First-principles data

GFN1-xTB (tight binding) run on orthorhombic Ga4As3Bi [Amm2, No. 38], atomic ordering with Imm2 symmetry finished: relative energy E_rel (reference: Amm2 ordering) = 0.001 meV per atom
LDA run on monoclinic GaIn3P2As2 [C2, No. 5] (remark: doubtful: it includes the strain energy of another functional's geometry) finished: relative energy E_rel (reference: Amm2 ordering) = 1.241 meV per atom
r²SCAN+rVV10 run on triclinic zirconium titanium iron arsenide Zr2Ti2Fe2As3 [P1, No. 1] (remark: doubtful: it includes the strain energy of another functional's geometry) finished: relative energy E_rel (reference: Amm2 ordering) = 23.08 meV per atom
WC run on monoclinic Mg6SiGe3 [Cm, No. 8] (remark: doubtful: it includes the strain energy of another functional's geometry) finished: relative energy E_rel (reference: Amm2 ordering) = 0.177 meV per atom
HSE06 run on orthorhombic ruthenium palladium iridium silicide RuPd3Ir2Si3 [Ima2, No. 46] (remark: doubtful: it includes the strain energy of another functional's geometry) finished: relative energy E_rel (reference: Amm2 ordering) = 3.035 meV per atom
HSE06 run on orthorhombic scandium indium gallium nitride Sc2InGaN4 [Imm2, No. 44] finished: relative energy E_rel (reference: Amm2 ordering) = -11.73 meV per atom
r²SCAN run on InGa2BP4 [Pm] finished: relative energy E_rel (reference: Amm2 ordering) = -23.34 meV per atom
HISS run on triclinic Ta-Nb-Ru compound Ta3NbRu2 [P1, No. 1] (remark: doubtful: it includes the strain energy of another functional's geometry) finished: relative energy E_rel (reference: Amm2 ordering) = 8.141 meV per atom
BEEF-vdW run on orthorhombic Ta-V-Ir-Co compound TaV3Ir2Co4 [Pmn2_1, No. 31] (remark: doubtful: it includes the strain energy of another functional's geometry) finished: relative energy E_rel (reference: Amm2 ordering) = -16.35 meV per atom
r²SCAN+rVV10+SOC run on CaY2Au2AgIn3 [Imm2] (remark: doubtful: it includes the strain energy of another functional's geometry) finished: relative energy E_rel (reference: Amm2 ordering) = -2.620 meV per atom
HSE06 run on monoclinic Ni2BC [Cc, No. 9] (remark: doubtful: it includes the strain energy of another functional's geometry) finished: relative energy E_rel (reference: Amm2 ordering) = 21.51 meV per atom
B1WC run on orthorhombic potassium thallium indium fluoride KTlInF7 [Imma, No. 74], ordered Imm2 structure with 0% unlike-atom pairs (remark: doubtful: it includes the strain energy of another functional's geometry) finished: relative energy E_rel (reference: Amm2 ordering) = -2.022 meV per atom
LDA run on Ba2Mg6Si2Ge [Imm2] (remark: doubtful: it includes the strain energy of another functional's geometry) finished: relative energy E_rel (reference: Amm2 ordering) = 0.100 meV per atom
vdW-DF3-opt2 run on Sc2HfNiCu2Al3 [Ima2] (remark: doubtful: it includes the strain energy of another functional's geometry) finished: relative energy E_rel (reference: Amm2 ordering) = -3.108 meV per atom
HISS run on monoclinic Nb-V-Au compound Nb3VAu2 [C2/m, No. 12] (remark: doubtful: it includes the strain energy of another functional's geometry) finished: relative energy E_rel (reference: Amm2 ordering) = -0.248 meV per atom
PET-OMAD-S (machine-learned potential) run on GeSn3TeSe3 [Imma], Imma order with 42% unlike pairs (remark: doubtful: the cells may differ in a second way, such as a distortion that only some of them made, so their differences needn't come from the stated change) finished: relative energy E_rel (reference: Amm2 ordering) = 12.35 meV per atom
MS-PBEl run on triclinic niobium vanadium boride NbVB2 [P-1, No. 2] (remark: doubtful: it includes the strain energy of another functional's geometry) finished: relative energy E_rel (reference: Amm2 ordering) = 19.11 meV per atom
optPBE-vdW run on orthorhombic Rh-Ni-Cu-Al compound RhNiCu2Al4 [Immm, No. 71] (remark: doubtful: it includes the strain energy of another functional's geometry) finished: relative energy E_rel (reference: Amm2 ordering) = 4.165 meV per atom
HSE06 run on monoclinic Zn2K2Rb2SiGe [Cm, No. 8], ordered Cm structure with 67% unlike-atom pairs (remark: doubtful: it includes the strain energy of another functional's geometry) finished: relative energy E_rel (reference: Amm2 ordering) = 0.370 meV per atom
HSE06 run on orthorhombic Ga3Cu2NiZrSc2 [Ima2, No. 46] (remark: doubtful: it includes the strain energy of another functional's geometry) finished: relative energy E_rel (reference: Amm2 ordering) = -3.257 meV per atom
r²SCAN+rVV10 run on triclinic lead tin telluride PbSnTe2 [P-1, No. 2], atomic ordering with P-1 symmetry (remark: doubtful: it includes the strain energy of another functional's geometry) finished: relative energy E_rel (reference: Amm2 ordering) = 2.372 meV per atom
HSE06 run on monoclinic W2Nb4Si3Ge [Cm, No. 8] (remark: doubtful: it includes the strain energy of another functional's geometry) finished: relative energy E_rel (reference: Amm2 ordering) = 1.153 meV per atom
r²SCAN run on monoclinic Fe-Ru-Ga compound FeRuGa [Cm, No. 8] (remark: not the ground state; doubtful: it includes the strain energy of another functional's geometry) finished: relative energy E_rel (reference: Amm2 ordering) = -53.27 meV per atom
HSE06 run on orthorhombic Hg2Cd2SeTe3 [Ima2, No. 46] (remark: doubtful: it includes the strain energy of another functional's geometry) finished: relative energy E_rel (reference: Amm2 ordering) = 8.230 meV per atom
HSE06 run on B2PN [P-6m2], Pmm2 order with 0% unlike pairs (remark: doubtful: it includes the strain energy of another functional's geometry) finished: relative energy E_rel (reference: Amm2 ordering) = 421.8 meV per atom
HSE06 run on monoclinic cadmium mercury zinc selenide Cd2HgZnSe4 [Pm, No. 6] finished: relative energy E_rel (reference: Amm2 ordering) = -1.138 meV per atom
WC run on triclinic GaInB2P4 [P1, No. 1] (remark: doubtful: it includes the strain energy of another functional's geometry) finished: relative energy E_rel (reference: Amm2 ordering) = -6.909 meV per atom
HSE12+SOC run on orthorhombic Ir2Ti4Si3Ge [Immm, No. 71] (remark: doubtful: it includes the strain energy of another functional's geometry) finished: relative energy E_rel (reference: Amm2 ordering) = -1.793 meV per atom
r²SCAN+rVV10 run on Y2FeCoGe4 [P1] (remark: doubtful: it includes the strain energy of another functional's geometry) finished: relative energy E_rel (reference: Amm2 ordering) = -18.14 meV per atom
PET-OMat-S (machine-learned potential) run on monoclinic iron cobalt boride FeCoB2 [P2_1/m, No. 11], ordered P21/m structure with 60% unlike-atom pairs finished: relative energy E_rel (reference: Amm2 ordering) = 3.947 meV per atom
MACE-MPA-0 (machine-learned potential) run on monoclinic calcium magnesium zinc selenide CaMgZn2Se4 [Pm, No. 6] finished: relative energy E_rel (reference: Amm2 ordering) = -11.67 meV per atom
TPSSh run on orthorhombic AlGaB2As4 [Ima2, No. 46] (remark: doubtful: it includes the strain energy of another functional's geometry) finished: relative energy E_rel (reference: Amm2 ordering) = 16.33 meV per atom